Computed values

decomposition of adsorbed Ti(NH2)(HI)I to adsorbed Ti(NH2)I and adsorbed HI on N/Ti-terminated TiN(100) / optB88-vdW//rev-vdW-DF2 (remark: the same calculation in rev-vdW-DF2 missed its lab check; the top lies below the separated reactants or products) / activation barrier from the adsorbed reactant 0.11 eV
the aqueous cleavage of the W-O bond of WO2(OH)-OWO2OH (a cluster model of WO3) by H2PO4⁻, 3 further explicit waters, etchant at 1 mol/L, a path on which the metal first binds the new group / PBE0-D3(BJ)/SMD//B3LYP-D4 (remark: this method missed its lab check; the change with temperature is unreliable; the metal has fewer neighbors than in many solids, so may react far more easily than its film; the metal may hold too few waters; ωB97M-V's barriers on metals are below measured ones; forms with a further bridge, which can be much lower, were left out) / log10 of the Eyring rate per bond in s⁻¹ (80 °C, 1 mol/L of etchant) 7.0 / log10 of the Eyring rate per bond in s⁻¹ (160 °C, 1 mol/L of etchant) 8.2
vacancy-compensated Cd-doped HfO2 (monoclinic, P21/c) with 9.38% Cd on cation sites and 4.69% vacancies on O sites, zero external stress, random alloy modelled by one Hf29Cd3O61 SQS / LDA (remark: not checked against measurements) / mean optical permittivity 4.92
Nb(110) with 3.3 F per nm² on its terrace, etch step *NbF3 + *F → NbF4(g) (the Nb is an adatom, and takes F from the terrace), 1.23 nm² cell / transition-state theory on RPBE//r2SCAN+rVV10 (remark: not checked against measurements; a higher saddle may lie on the way; the initial surface has a lower form; the products lie above the transition state) / log10 of the rate constant of crossing the barrier in s⁻¹ (25 °C) 9.0 / log10 of the rate constant of crossing the barrier in s⁻¹ (250 °C) 11.0 / log10 of the rate constant of crossing the barrier in s⁻¹ (600 °C) 12.1
vacancy-compensated Ni-doped HfO2 (monoclinic, P21/c) with 6.25% Ni on cation sites and 3.12% vacancies on O sites, zero external stress, random alloy modelled by one Hf30Ni2O62 SQS / GGA-PBEsol (remark: not checked against measurements) / energy relative to the polar Pca21 phase -61.5 meV per formula unit
F-loss channel forming RuF⁻ in DEA to gaseous RuF2 / ωB97M-V//ωB97X-D3(BJ) (remark: not checked against measurements) / thermochemical threshold energy at 0 K 3.91 eV
gas-phase reaction MoF4Cl → MoF4 + Cl / PBE0-D3(BJ) / Mo-Cl distance to the leaving ligand in the reactant 2.213 Å / total Wiberg-Mayer bond order to the leaving ligand 1.07 / relaxed force constant of the bond that breaks 299 N/m / Bader charge on the leaving ligand in the reactant -0.39 e / electronic dissociation energy to unrelaxed fragments 349 kJ/mol
Mo_W in free-standing monolayer 2H-WTe2 / rev-vdW-DF2 / most stable charge with Fermi level in mid gap 0.00 e